Simulation summary

Crystal  Symmetry  System  Theory  Remark  Result
chalcopyrite ZnGeN₂  -  conduction electrons  HSE06 + SOC  -  thermoelectric power at 300 K and a carrier density of 1e+18 cm⁻³ -295 μV/K; thermoelectric power at 300 K and a carrier density of 1e+19 cm⁻³ -122 μV/K; thermoelectric power at 300 K and a carrier density of 1e+20 cm⁻³ -32 μV/K
rhombohedral BaBi₂O₄  No. 166  conduction electrons  r²SCAN + SOC  -  thermoelectric power at 300 K and a carrier density of 1e+18 cm⁻³ -714 μV/K; thermoelectric power at 300 K and a carrier density of 1e+19 cm⁻³ -516 μV/K; thermoelectric power at 300 K and a carrier density of 1e+20 cm⁻³ -319 μV/K; thermoelectric power at 300 K and a carrier density of 1e+21 cm⁻³ -133 μV/K
monoclinic V₂O₅  No. 14  conduction electrons  HSE06 + SOC  -  thermoelectric power at 300 K and a carrier density of 1e+18 cm⁻³ -535 μV/K; thermoelectric power at 300 K and a carrier density of 1e+19 cm⁻³ -340 μV/K; thermoelectric power at 300 K and a carrier density of 1e+20 cm⁻³ -172 μV/K; thermoelectric power at 300 K and a carrier density of 1e+21 cm⁻³ -73 μV/K
tetragonal Hg₂SnSiAs₄  No. 82  conduction electrons  r²SCAN + SOC  The undoped crystal's own electrons and holes change the coefficient by 10 μV/K or more up to 10¹⁸ per cm³ at 300 K, up to 10¹⁸ at 600 K and up to 10¹⁹ at 900 K, and the second set's often at heavier doping and lower temperature too. Those values hang on the gap, and on giving electrons and holes the same relaxation time. r2SCAN usually makes a gap too narrow  thermoelectric power at 300 K and a carrier density of 1e+18 cm⁻³ -78 μV/K; thermoelectric power at 300 K and a carrier density of 1e+19 cm⁻³ -39 μV/K
tetragonal BiF₅  No. 87  valence-band holes  r²SCAN + SOC  The holes are so heavy that they may hop rather than move in bands, which the calculation assumes  thermoelectric power at 300 K and a carrier density of 1e+18 cm⁻³ 842 μV/K; thermoelectric power at 300 K and a carrier density of 1e+19 cm⁻³ 644 μV/K; thermoelectric power at 300 K and a carrier density of 1e+20 cm⁻³ 446 μV/K; thermoelectric power at 300 K and a carrier density of 1e+21 cm⁻³ 250 μV/K
Bi2Ge2Se5  P-3m1  holes  r²SCAN + SOC  The undoped crystal's own electrons and holes change the coefficient by 10 μV/K or more up to 10¹⁹ per cm³ at 600 K and up to 10²⁰ at 900 K, and the second set's often at heavier doping and lower temperature too. Those values hang on the gap, and on giving electrons and holes the same relaxation time. r2SCAN usually makes a gap too narrow. HSE06 gives these bands a gap of 0.39 eV  thermoelectric power at 300 K and a carrier density of 1e+18 cm⁻³ 497 μV/K; thermoelectric power at 300 K and a carrier density of 1e+19 cm⁻³ 309 μV/K; thermoelectric power at 300 K and a carrier density of 1e+20 cm⁻³ 149 μV/K; thermoelectric power at 300 K and a carrier density of 1e+21 cm⁻³ 69 μV/K
Sr3SeO6  P21/c  holes  HSE06 + SOC  The holes are so heavy that they may hop rather than move in bands, which the calculation assumes  thermoelectric power at 300 K and a carrier density of 1e+18 cm⁻³ 780 μV/K; thermoelectric power at 300 K and a carrier density of 1e+19 cm⁻³ 582 μV/K; thermoelectric power at 300 K and a carrier density of 1e+20 cm⁻³ 384 μV/K; thermoelectric power at 300 K and a carrier density of 1e+21 cm⁻³ 191 μV/K
TaSb2  C2/m  electrons  HSE06 + SOC  -  thermoelectric power at 300 K and a carrier density of 1e+18 cm⁻³ -16 μV/K; thermoelectric power at 300 K and a carrier density of 1e+19 cm⁻³ -17 μV/K; thermoelectric power at 300 K and a carrier density of 1e+20 cm⁻³ -30 μV/K; thermoelectric power at 300 K and a carrier density of 1e+21 cm⁻³ -25 μV/K
rhombohedral La₃BiTe₃  No. 148  valence-band holes  r²SCAN + SOC  The undoped crystal's own electrons and holes change the coefficient by 10 μV/K or more up to 10¹⁹ per cm³ at 600 K and up to 10²⁰ at 900 K, and the second set's often at heavier doping and lower temperature too. Those values, of which some even have their sign reversed, hang on the gap, and on giving electrons and holes the same relaxation time. r2SCAN usually makes a gap too narrow. HSE06 gives these bands a gap of 0.49 eV  thermoelectric power at 300 K and a carrier density of 1e+18 cm⁻³ 502 μV/K; thermoelectric power at 300 K and a carrier density of 1e+19 cm⁻³ 309 μV/K; thermoelectric power at 300 K and a carrier density of 1e+20 cm⁻³ 137 μV/K; thermoelectric power at 300 K and a carrier density of 1e+21 cm⁻³ 24 μV/K
hexagonal YbHgSn  No. 186  valence-band holes  r²SCAN + SOC  The undoped crystal's own electrons and holes change the coefficient by 10 μV/K or more up to 10²¹ per cm³ at 300 K, up to 10²¹ at 600 K and up to 10²¹ at 900 K, and the second set's often at heavier doping and lower temperature too. Those values, of which some even have their sign reversed, hang on the overlap, and on giving electrons and holes the same relaxation time. r2SCAN can close a real gap  thermoelectric power at 300 K and a carrier density of 1e+18 cm⁻³ -53 μV/K; thermoelectric power at 300 K and a carrier density of 1e+19 cm⁻³ -53 μV/K; thermoelectric power at 300 K and a carrier density of 1e+20 cm⁻³ -54 μV/K; thermoelectric power at 300 K and a carrier density of 1e+21 cm⁻³ -62 μV/K
rhombohedral Ca₃GeN₃  No. 148  conduction electrons  HSE06 + SOC  -  thermoelectric power at 300 K and a carrier density of 1e+18 cm⁻³ -467 μV/K; thermoelectric power at 300 K and a carrier density of 1e+19 cm⁻³ -272 μV/K; thermoelectric power at 300 K and a carrier density of 1e+20 cm⁻³ -104 μV/K; thermoelectric power at 300 K and a carrier density of 1e+21 cm⁻³ -22 μV/K
Ba2TiGe2O8  P4bm  electrons  r²SCAN + SOC  -  thermoelectric power at 300 K and a carrier density of 1e+18 cm⁻³ -694 μV/K; thermoelectric power at 300 K and a carrier density of 1e+19 cm⁻³ -495 μV/K; thermoelectric power at 300 K and a carrier density of 1e+20 cm⁻³ -298 μV/K; thermoelectric power at 300 K and a carrier density of 1e+21 cm⁻³ -110 μV/K
orthorhombic RuAl₂  No. 70  valence-band holes  HSE06 + SOC  -  thermoelectric power at 300 K and a carrier density of 1e+18 cm⁻³ 318 μV/K; thermoelectric power at 300 K and a carrier density of 1e+19 cm⁻³ 139 μV/K; thermoelectric power at 300 K and a carrier density of 1e+20 cm⁻³ 37 μV/K
tetragonal Ag₂BeSiS₄  No. 82  conduction electrons  r²SCAN + SOC  -  thermoelectric power at 300 K and a carrier density of 1e+18 cm⁻³ -325 μV/K; thermoelectric power at 300 K and a carrier density of 1e+19 cm⁻³ -146 μV/K; thermoelectric power at 300 K and a carrier density of 1e+20 cm⁻³ -61 μV/K
triclinic C₆H₁₂Li₂O₁₂S₂  No. 2  valence-band holes  r²SCAN + SOC  The holes are so heavy that they may hop rather than move in bands, which the calculation assumes  thermoelectric power at 300 K and a carrier density of 1e+18 cm⁻³ 752 μV/K; thermoelectric power at 300 K and a carrier density of 1e+19 cm⁻³ 554 μV/K; thermoelectric power at 300 K and a carrier density of 1e+20 cm⁻³ 354 μV/K; thermoelectric power at 300 K and a carrier density of 1e+21 cm⁻³ 146 μV/K
tetragonal Hf₃GeO₈  No. 121  conduction electrons  r²SCAN + SOC  -  thermoelectric power at 300 K and a carrier density of 1e+18 cm⁻³ -668 μV/K; thermoelectric power at 300 K and a carrier density of 1e+19 cm⁻³ -471 μV/K; thermoelectric power at 300 K and a carrier density of 1e+20 cm⁻³ -280 μV/K; thermoelectric power at 300 K and a carrier density of 1e+21 cm⁻³ -124 μV/K